Computed values

1. triclinic As8 Mg1 Sn4 Zn3 (P1, No. 1): HSE06 (remark: without LO-TO splitting) highest Γ-point phonon frequency 303 cm^-1
2. orthorhombic In4 P3 Sb1 (Amm2, No. 38), -0.75% biaxial strain in the (100) plane: GFN1-xTB (tight binding) cell volume per atom 28.0 Å3/atom
3. orthorhombic Al1 As1 In3 P3 (Amm2, No. 38), -1.2% biaxial strain in the (010) plane: r2SCAN+D3(BJ)-ATM cell volume per atom 24.3 Å3/atom
4. trigonal C1 Hf2 N2 Zr1 (P3m1, No. 156), -1.5% uniaxial strain along [11-20]: SevenNet-l3i5 (machine-learned potential) lowest optical phonon frequency at Γ (imaginary shown as negative) 87.34 cm^-1
5. InSe3 (P1): r2SCAN+D3(BJ) (remark: doubtful) m_h* (harmonic average over directions) 0.940 m_e
6. tetragonal Cl1 K2 O1 Rb1 (P4/mbm, No. 127): PBEsol (remark: doubtful) static dielectric constant κ 12.0
7. tetragonal Ag2 Li1 S4 Sb1 (I-4, No. 82), -1% uniaxial strain along [110]: HSE06 (remark: without LO-TO splitting) highest Γ-point phonon frequency 369 cm^-1
8. orthorhombic Ag1 Au1 In1 Pd1 (Pmmm, No. 47): TPSS ΔE_f -0.28 eV per atom